Simulation summary

## ordered Sc0.5Al0.5N (P4/mmm)
LDA results
frequency of the lowest Γ-point optical mode (negative values denote imaginary frequencies): 196.6 cm-1

## alpha-Ti (P63/mmc)
LDA results
frequency of the lowest Γ-point optical mode (negative values denote imaginary frequencies): 107.3 cm-1